Simulation summary

Formula  Symmetry  Theory  Magnetic moment [Bohr magnetons per atom]
N7Te2Zr6  P-3m1, No. 164  r²SCAN  0.00